Computed values

Q: What does PBE0@PBE give for Sn6Pb2SSe5Te2 in Pm (remark: doubtful: the k-points may have missed a band edge, or a crossing of bands)?
A: The calculated band gap is 1.73 eV.

Q: What does DFT (PBEsol) give for an isolated sheet of zirconium monochloride (biaxial strain ε∥ = +1.6%)?
A: The calculated band gap is 0.00 eV.